HSE06 ΔSCF on r2SCAN+rVV10 geometries gives a surface Al atom (bonded to 4 O; 2.9 Å below the surface's top heavy atom; one of 2 alike) of amorphous Al2O3 with a surface fluorine density of 7.2 nm⁻² (remark: its lab check passed, but had no case like this; one small patch, and a learned potential made the glass; the surface is metastable, as it has a lower form; its calibration, in a metal, may not carry over) a core-level Al 2p3/2 binding energy (from the vacuum level, calibrated to one measured line) of 80.52 eV.